crystal, space group, theory, "energy of mixing ΔE_mix (reference states: Cd₄S₃Te and Cd₄Se₃Te, both in space group Pmm2) [meV/atom]"
ordered CdSe₀.₅S₀.₂₅Te₀.₂₅, "Pmm2, #25", LDA, -0.228